Simulation summary

## half-monolayer (2×1) phase of O in triply coordinated sites on Mo(110), N atom (bonded to 2 C and Hf, and to Mo of the surface; one of 2 alike) of intact adsorbed Hf(NEtMe)4, adsorbate coverage of 0.55 per nm²
PBEsol ΔSCF on r2SCAN+rVV10 geometries results
remark: its lab check passed, but had no case like this; at best metastable, as a reacted form is lower
E_B(N 1s) (E_F = 0, calibrated to one experimental line): 397.86 eV

## ceria (CeO2) in Fm-3m, vanadium (V, which isn't a vacancy) on Ce's site
G0W0@r2SCAN + r2SCAN relaxation energies results
remark: less sure for a partly filled d or f shell; r2SCAN misplaces the host's 4f levels; the host's gap may be too narrow; not converged with the cell's size; not checked against measurements
trap level E_t − E_v (+/2+): 0.21 eV

## bare In0.5Ga0.5As(110), etch step *GaBr + HBr(g) → *GaBr-Br + H (on 1 As), where Br is shared with Ga (HBr splitting its H-Br bond; once the site has reacted with 1 HBr), 1.46 nm² cell
r2SCAN+rVV10 results
remark: the alloy is an ordered stand-in; the molecule first splits at other atoms; the saddle covers only a later part of the step
zero-point correction to the activation barrier (from the start of the path): -0.01 eV
zero-point energy correction to the TS energy with respect to the isolated reactants: 0.05 eV

## HfI4(a) + H(a) → HfI3(a) + HI(a) step on the Si termination of HfSi(210) (axis lengths b < c < a)
RPBE//rev-vdW-DF2 results
remark: this method puts whole depositions too far uphill
energy change of the surface reaction, each species adsorbed on its own: 1.09 eV

## Ir(CH2CHCHCH2)Cp adsorbed on Ir(111) precovered with 7.4 O per nm², 1.61 nm² of surface per periodic cell
optB88-vdW//rev-vdW-DF2 results
remark: the same calculation in rev-vdW-DF2 missed its lab check on clean surfaces
formation energy (against Ir(CH2CHCHCH2)Cp(g)): -1.23 eV
shift in adsorption energy vs. the clean surface (positive if weaker): -0.16 eV

## clean InP(110) slab, O atom (bonded to P of the surface; accepting an H bond from O) of reacted H2O2 (split into O (on P) and H2O (on In)), adsorbate coverage of 0.68 per nm²
r2SCAN ΔSCF on r2SCAN+rVV10 geometries results
remark: its lab check passed, but had no case like this; other products may be lower
E_B(O 1s) (adsorbate-free surface E_vac = 0, calibrated to one experimental line): 534.70 eV

## tetragonal W2N of β-Mo2N type, bare (001) surface, ordered monolayer of the phosphonic acid C4H11O3P (R-PO(OH)2 → RPO3H* + ½ H2, R = butyl), coverage 3.64 molecules nm⁻², 2 per surface cell
BEEF-vdW on rev-vdW-DF2 geometries results
remark: not checked against measurements
work function Φ of the uncoated substrate: 4.18 eV

## wurtzite ZnO, Na(Zn)–S(O), charge +1, C1 symmetry, further mode above the host's phonon bands: the 3rd highest of 3, largest on an O with 3 Zn and 1 Na as neighbours
r²SCAN results
harmonic vibrational frequency: 602 cm⁻¹

## thermal ALD of Mo5Si3 on Si-terminated Mo5Si3(110) from Mo((CH3)3CN)2(N(CH3)2)2, then SiHCl3, then H2, doses: 10 Pa for 2 s then 100 Pa for 10 s then 100 Pa for 10 s, with 5 s purges
a mean-field microkinetic model on rev-vdW-DF2 (worse than guessing on published processes) results
remark: this model missed its lab check; growth from the precursor alone may be false; the model has no sink for the precursor's carbon, so any that stays limits growth; some by-products' volatility is assumed; saturation is unsure, as dense layers rebuild the surface; no growth of Mo5Si3, with solid C favoured; that may be false, as this functional puts deposition too far uphill
net Mo gain per ALD cycle at a substrate temperature of 100 °C: 0.00 atoms/nm²
net Si gain per ALD cycle at a substrate temperature of 100 °C: 0.00 atoms/nm²
net Mo gain per ALD cycle at a substrate temperature of 200 °C: 0.014 atoms/nm²
net Si gain per ALD cycle at a substrate temperature of 200 °C: 0.00 atoms/nm²

## amorphous In-Ga-Zn oxide (In:Ga:Zn = 2:3:1), O atom (bonded to 3 In and 1 Ga; 2.74 Å from the defect) at an O vacancy (charge 0; the missing O was bonded to 2 In and 2 Ga; nearest metals Ga at 1.7 Å, In at 1.9 Å, Ga at 2.6 Å, In at 2.7 Å and Ga at 3.6 Å)
HSE06 on r2SCAN geometries results
remark: such values missed their lab check; a learned potential made the glass
¹⁷O NMR quadrupolar coupling parameter C_Q: -1.45 MHz

## W in No. 229, (533)-oriented surface, stepped surface with (211) terraces, unreconstructed
RPBE on rescaled PBEsol geometries results
remark: not checked against measurements
WF: 4.10 eV
measured: W (Im-3m): work function 4.38 eV (contact potential)

## H-terminated Si(111), reaction Cl(g) + H* → HCl(g) (abstraction by a radical) at a surface Si atom, calculated in a cell of 1.15 square nanometers
r2SCAN+rVV10 results
remark: not checked against measurements; other bonds change too
energy of reaction ΔE_r (reactants and products both separated): -1.09 eV
ΔE_rxn from separated reactants to products still adsorbed on the surface: -1.30 eV
ΔE for desorption of the volatile product: 0.21 eV

## the gas-phase protolysis MnCp2 + CH3SH → Mn(CH3S)Cp + CpH
ωB97M-V//ωB97X-D3(BJ) results
remark: this method missed its lab check on transition metals' reaction enthalpies; a ground state's spin is unsure
enthalpy of reaction at 298 K: 26.8 kJ/mol
reaction Gibbs energy Δ_rG at 100 °C and 1 bar: 18.3 kJ/mol
reaction Gibbs energy Δ_rG at 200 °C and 1 bar: 16.3 kJ/mol
reaction Gibbs energy Δ_rG at 300 °C and 1 bar: 14.5 kJ/mol
reaction Gibbs energy Δ_rG at 400 °C and 1 bar: 12.7 kJ/mol

## unsupported 7-cation-layer slab model of the (0001) surface of α-Al2O3 (corundum, R-3c), indexed on a 4.8 × 4.8 × 13.0 Å cell, 2×2 cell, bare, doped with 2 N for O and 1 O vacancy per 78 Å² cell, dopants in the second cation layer
r2SCAN on r2SCAN+rVV10 geometries results
remark: not checked against measurements; includes a move of the O vacancy to the surface
energy to dissolve nitrogen, consuming NH3 and producing H2O: 3.794 eV per N
change in the vacuum level difference across the slab relative to the undoped slab (surface closer to the dopants minus surface farther away): 0.91 eV

## Ar atom at the [1-210]-axis symmetric tilt grain boundary on the (10-11) plane of hcp Ru, most stable site, solute coverage of 1 atom per 0.66 nm²
r²SCAN results
smallest Ar-Ru spacing around the Ar solute: 2.39 Å
Bader charge on the Ar solute atom: -0.14 e
Ar solute Voronoi volume: 15.3 Å³

## splitting of CHCN* into CH* and CN* on the (010) face of NiSi terminated by nickel and silicon (b the shortest axis, c the longest)
optB88-vdW//rev-vdW-DF2 results
remark: not checked against measurements
energy change of the surface reaction, each species adsorbed on its own: -0.19 eV

## m-HfO2, Ti(Hf)–N(i), charge +2, spin 1/2, about C1 symmetry, nucleus: O with 1 N at 1.36 Å, 1 Ti at 2.22 Å and 2 Hf at 2.29 to 2.40 Å, 1.36 Å from the atom with the most spin
HSE06 results
p-orbital spin population in the atom's PAW sphere: 0.084 electrons

## gaseous VO(OiPr), name: isopropoxooxovanadium
G0W0@ωB97X-D3(BJ)//ωB97X-D3(BJ) results
remark: not checked against measurements
binding energy of the occupied level numbered 7 from the HOMO, degenerate sets counted once: 13.0 eV
binding energy of the occupied level numbered 8 from the HOMO, degenerate sets counted once: 13.7 eV
binding energy of the occupied level numbered 9 from the HOMO, degenerate sets counted once: 13.9 eV
binding energy of the occupied level numbered 10 from the HOMO, degenerate sets counted once: 14.8 eV
binding energy of the occupied level numbered 11 from the HOMO, degenerate sets counted once: 15.5 eV
binding energy of the occupied level numbered 12 from the HOMO, degenerate sets counted once: 16.2 eV

## MoCl5(ads) → MoCl4(ads) + Cl(ads) on Si-terminated tetragonal MoSi2(112), CH3-precovered at 6.5 nm⁻², 1.24 nm² of surface per periodic cell
r2SCAN+rVV10//rev-vdW-DF2 results
remark: the same calculation in rev-vdW-DF2 missed its lab check on clean surfaces' barriers; the layer has a lower arrangement that the search missed; the surface itself rearranges; may include a further rebuilding of the surface; any barrier to entering the layer is left out
apparent activation energy relative to the gas-phase reactant: -1.08 eV

## beta-Ga2O3 in No. 12, Li(Ga)–Sn(Ga), charge +1, spin 1, on the Ga site with 4 O at a mean 1.84 Å and the Ga site with 6 O at a mean 2.00 Å, about Cs symmetry, nucleus: Ga with 6 O at 1.93 to 2.07 Å, 2.01 Å from the atom with the most spin, mean of 2 alike
HSE06 results
remark: the isotropic part lacks core polarization
⁶⁹Ga principal hyperfine coupling constant (smallest in magnitude): -28.5 MHz
⁶⁹Ga A-tensor eigenvalue of intermediate magnitude: -28.8 MHz
⁶⁹Ga principal hyperfine coupling constant (largest in magnitude): -29.6 MHz

## amorphous In-Ga-Zn oxide (In:Ga:Zn = 1:1:4), O atom (bonded to 1 In and 2 Zn; 3.01 Å from the defect) at an O vacancy holding two H (charge 0; as two H on metals; the missing O was bonded to 1 In, 1 Ga and 2 Zn; nearest metals Ga at 1.8 Å, Zn at 2.1 Å, In at 2.4 Å, Zn at 2.6 Å and Ga at 3.3 Å)
r²SCAN results
remark: not checked against measurements; a learned potential made the glass; with the core hole its sign may differ
O 1s XPS binding energy shift (initial-state approximation) referenced to the mean of all O sites in the defect-free film: -0.06 eV
initial-state ΔBE(O 1s) vs. the same atom without the defect: 0.07 eV

## gas-phase protolysis Rh(EtCp)(chd) + N2H4 → Rh(NH2NH)(chd) + EtCpH, EtCpH: 1-ethylcyclopentadiene, chd: 1,3-cyclohexadiene
ωB97X-D3(BJ) results
S(TS) − S(separated reactants) at 298 K and 1 bar on the singlet spin surface: -161.2 J/(mol K)
ZPE contribution to ΔH‡ relative to the separated reactants on the singlet surface: -9.9 kJ/mol

## GaInZnO4 in No. 160, Al(Ga)
DD-RSH-CAM results
remark: this charge state isn't settled
shortest Al–O separation, defect charge +2: 1.75 Å
Al off-site displacement, q = +2: 0.32 Å

## P impurity at the Ru(0001)/Ti(0001) CSL interface, interfacial solute density of one atom per 1.01 nm², 16:13 surface cells in coincidence at 13.9°, titanium layer strained by 2.2% and 2.2%
RPBE results
remark: not checked against measurements; an idealized interface, with no sites tried inside the Ti; a lower structure may exist
E_seg at the most favorable segregation site, relative to a substitutional site in bulk Ru (negative if bound): -1.54 eV